Crystal, Case, Functional, Remark, Result
otherwise clean Si(001)-2×1, "reaction CH3* → CH2* + H* (decomposition of an adsorbed fragment; the group's H moves to a surface Si atom that is two bonds from its site, and its C atom bonds to a surface Si atom that is bonded to its site) at the two atoms of one dimer (Si-CH3 and Si-H), 2.36 nm² cell", transition-state theory on RPBE//r²SCAN+rVV10, "r2SCAN+rVV10 missed its lab check on barriers; a bare dimer is flat rather than buckled in some state; a state with two lone dangling bonds may have a lower, spin-polarized form", "log10 of the rate coefficient for crossing the barrier, in s⁻¹, at 400 °C -2.2; log10 of the rate coefficient for crossing the barrier, in s⁻¹, at 600 °C 1.3; log10 of the rate coefficient for crossing the barrier, in s⁻¹, at 800 °C 3.5; log10 of the rate coefficient for crossing the barrier, in s⁻¹, at 1000 °C 5.0"
hydroxylated α-cristobalite SiO2(101) with 4.9 single silanols per nm², "reaction O-H* + GaMe3 → O-GaMe2* + CH4 (first ligand exchange), surface cell area 1.63 nm²", transition-state theory on HSE06-D3(BJ)//r²SCAN+rVV10, r2SCAN+rVV10 missed its lab check on barriers, "log₁₀ of the first-order rate constant for reaction from the adsorbed state, in s⁻¹, at 300 °C 7.0; log₁₀ of the first-order rate constant for reaction from the adsorbed state, in s⁻¹, at 400 °C 7.9"
H-covered Si(001)-2×1, "reaction H* + H* → H2(g) (recombinative desorption) at the two atoms of one dimer (Ge-H and Ge-H), 2.36 nm² cell", transition-state theory on RPBE//r²SCAN+rVV10, r2SCAN+rVV10 missed its lab check on barriers, "log10 of the rate coefficient for crossing the barrier, in s⁻¹, at 400 °C -1.3; log10 of the rate coefficient for crossing the barrier, in s⁻¹, at 600 °C 2.1; log10 of the rate coefficient for crossing the barrier, in s⁻¹, at 800 °C 4.3; log10 of the rate coefficient for crossing the barrier, in s⁻¹, at 1000 °C 5.8"